First-principles data

Formula	Space group	Functional	Volume [Å³ per atom]
FeTa	Pm$\bar{3}$m, No. 221	PBEsol	14
Sc$_5$B	C2/m, No. 12	PBEsol	21
Sr4CaZn	P4/mmm	r²SCAN	45
Ni3Sn-type La3Al	P63/mmc	r²SCAN	31